compound, space group, functional, result
LaMoO4, "C2/c, #15", "r2SCAN+U, with HSE06's ε∞", wavenumber of the highest vibrational mode at the Brillouin zone center with TO–LO splitting 822 cm⁻¹
spiroffite-type Co2Te3O8, -, "r2SCAN+U, with PBEsol+U's ε∞", wavenumber of the highest vibrational mode at the Brillouin zone center with TO–LO splitting 749 cm⁻¹; static birefringence Δn(0) 2.023
Bi2FeGaO6, "R3, #146", "r2SCAN+U, with HSE06's ε∞", wavenumber of the highest vibrational mode at the Brillouin zone center with TO–LO splitting 675 cm⁻¹
RbGdW2O8, "C2/c, #15", "r2SCAN+U, with HSE06's ε∞", wavenumber of the highest vibrational mode at the Brillouin zone center with TO–LO splitting 941 cm⁻¹
Fe9Ti7O24, "P1, #1", "r2SCAN+U+rVV10, with HSE06's ε∞", wavenumber of the highest vibrational mode at the Brillouin zone center with TO–LO splitting 754 cm⁻¹
Mn2V3O8, "C2/m, #12", "r2SCAN+U, with HSE06's ε∞", wavenumber of the highest vibrational mode at the Brillouin zone center with TO–LO splitting 817 cm⁻¹; greatest of the three principal refractive indices 2.48
β-copper niobate, -, "r2SCAN+U, with HSE06's ε∞", wavenumber of the highest vibrational mode at the Brillouin zone center with TO–LO splitting 925 cm⁻¹; greatest of the three principal refractive indices 2.24
Ba8Mn8O21, "Pm, #6", "r2SCAN+U, with HSE06's ε∞", wavenumber of the highest vibrational mode at the Brillouin zone center with TO–LO splitting 714 cm⁻¹; static birefringence Δn(0) 0.664
TiVO4, "Cmmm, #65", "r2SCAN+U, with HSE06's ε∞", wavenumber of the highest vibrational mode at the Brillouin zone center with TO–LO splitting 863 cm⁻¹
ScV2O6, Cm, "r2SCAN+U, with HSE06's ε∞", wavenumber of the highest vibrational mode at the Brillouin zone center with TO–LO splitting 974 cm⁻¹
MgMo2O5, "Cmcm, #63", "r2SCAN+U, with HSE06's ε∞", wavenumber of the highest vibrational mode at the Brillouin zone center with TO–LO splitting 837 cm⁻¹; static birefringence Δn(0) 0.534
chromium vanadate-III, -, "r2SCAN, with HSE06's ε∞", wavenumber of the highest vibrational mode at the Brillouin zone center with TO–LO splitting 1010 cm⁻¹; greatest of the three principal refractive indices 2.18
Ba3IrO6, "C2/m, #12", "r2SCAN, with HSE06's ε∞", wavenumber of the highest vibrational mode at the Brillouin zone center with TO–LO splitting 722 cm⁻¹; static birefringence Δn(0) 0.765
Ca2TaMoO6, "P21/c, #14", "r2SCAN+U, with HSE06's ε∞", wavenumber of the highest vibrational mode at the Brillouin zone center with TO–LO splitting 805 cm⁻¹; greatest of the three principal refractive indices 2.20
Mg4VO5, "C2/m, #12", "r2SCAN+U, with HSE06's ε∞", wavenumber of the highest vibrational mode at the Brillouin zone center with TO–LO splitting 708 cm⁻¹; dielectric factor 1/ε∞ − 1/ε0 in the Fröhlich coupling 0.191
Fe3PaO8, "Cmmm, #65", "r2SCAN+U, with HSE06's ε∞", wavenumber of the highest vibrational mode at the Brillouin zone center with TO–LO splitting 713 cm⁻¹; static birefringence Δn(0) 1.108
MnZrO3, R3c, "r2SCAN, with HSE06's ε∞", wavenumber of the highest vibrational mode at the Brillouin zone center with TO–LO splitting 729 cm⁻¹
Li2FeInO4, "I-4m2, #119", "r2SCAN+U, with HSE06's ε∞", wavenumber of the highest vibrational mode at the Brillouin zone center with TO–LO splitting 709 cm⁻¹; static birefringence Δn(0) 0.957
CaLaFeMoO6, "P21, #4", "r2SCAN+U, with HSE06's ε∞", wavenumber of the highest vibrational mode at the Brillouin zone center with TO–LO splitting 715 cm⁻¹
LuVO3 perovskite, -, "r2SCAN+U, with HSE06's ε∞", wavenumber of the highest vibrational mode at the Brillouin zone center with TO–LO splitting 717 cm⁻¹
iron orthogermanate (Fe2GeO4), "Fd-3m, #227", "r2SCAN, with HSE06's ε∞", wavenumber of the highest vibrational mode at the Brillouin zone center with TO–LO splitting 761 cm⁻¹; spectral width with ε′ < 0 between 770 and 1250 cm⁻¹ 0 cm⁻¹
FeTe6O13, "R-3, #148", "r2SCAN+U, with HSE06's ε∞", wavenumber of the highest vibrational mode at the Brillouin zone center with TO–LO splitting 786 cm⁻¹
Zn3Mn9O16, P-4m2, "r2SCAN, with HSE06's ε∞", wavenumber of the highest vibrational mode at the Brillouin zone center with TO–LO splitting 729 cm⁻¹
monoclinic gadolinium molybdate, -, "r2SCAN+U, with HSE06's ε∞", wavenumber of the highest vibrational mode at the Brillouin zone center with TO–LO splitting 966 cm⁻¹; static birefringence Δn(0) 0.569
triclinic cobalt metavanadate, -, "r2SCAN+U, with HSE06's ε∞", wavenumber of the highest vibrational mode at the Brillouin zone center with TO–LO splitting 1024 cm⁻¹
CoMn2O4, I41/amd, "r2SCAN+U, with HSE06's ε∞", wavenumber of the highest vibrational mode at the Brillouin zone center with TO–LO splitting 721 cm⁻¹; dielectric factor 1/ε∞ − 1/ε0 in the Fröhlich coupling 0.114
Gd2Si2O7, Pnma, "r2SCAN, with HSE06's ε∞", wavenumber of the highest vibrational mode at the Brillouin zone center with TO–LO splitting 1070 cm⁻¹; spectral width with ε′ < 0 between 770 and 1250 cm⁻¹ 55.5 cm⁻¹
monoclinic vanadium sesquioxide, -, "r2SCAN+U, with HSE06's ε∞", wavenumber of the highest vibrational mode at the Brillouin zone center with TO–LO splitting 767 cm⁻¹; static birefringence Δn(0) 0.83
Gd3CuO6, P-1, "r2SCAN+U, with HSE06's ε∞", wavenumber of the highest vibrational mode at the Brillouin zone center with TO–LO splitting 673 cm⁻¹; static birefringence Δn(0) 1.37
Mn4Ta2O9, "P-3c1, #165", "r2SCAN+U, with HSE06's ε∞", wavenumber of the highest vibrational mode at the Brillouin zone center with TO–LO splitting 781 cm⁻¹; static birefringence Δn(0) 0.235
Cs2V5O13, "I4mm, #107", "r2SCAN+U, with HSE06's ε∞", wavenumber of the highest vibrational mode at the Brillouin zone center with TO–LO splitting 1067 cm⁻¹; static birefringence Δn(0) 0.435
Mn5V4O12, "C2/c, #15", "r2SCAN+U, with HSE06's ε∞", wavenumber of the highest vibrational mode at the Brillouin zone center with TO–LO splitting 715 cm⁻¹; static birefringence Δn(0) 0.439